At the TASK level, a slab cut parallel to the (100) plane of ordered Cd₀.₅Hg₀.₅S (approx. thickness: 10 Å, orientation: {110} (parent cubic basis), substitution: Se for outermost S) shows a conduction band minimum below the vacuum level of 3.94 eV. According to r2SCAN+SOC, the Sn1 Te4 Y4 (010) surface [C2/m, no. 12] (8.6-Å-thick slab) has a conduction band minimum below the vacuum level of 3.77 eV. According to vdW-DF3-opt1, Y substituting for Sc in a sheet of ScI3 (1 in 8) has a conduction band minimum below the vacuum level of 4.23 eV. According to r²SCAN, a slab cut parallel to the (010) plane of O4 Sr1 W1 (slab thickness of about 12 Å, indexed in the ordered cell, O atoms nearest the surface replaced with S) has a conduction band minimum below the vacuum level of 4.44 eV. At the PBEsol level, the (100) surface of SrSeO3 [P21/m] (12.6 Å film) shows a conduction band minimum below the vacuum level of 1.47 eV. According to LDA, a 2D form of Br6 Li2 Pt1 [P-31m, no. 162] (2-layer) has a conduction band minimum below the vacuum level of 5.30 eV. At the PBEsol level, the Ba1 Cu1 F1 S1 (100) surface [P4/nmm, no. 129] (12.1-Å-thick slab) shows a conduction band minimum below the vacuum level of 1.74 eV. At the r²SCAN level, the Se3 Tl2 (010) surface [C2/c, no. 15] (12.6-Å-thick slab) shows a conduction band minimum below the vacuum level of 3.76 eV.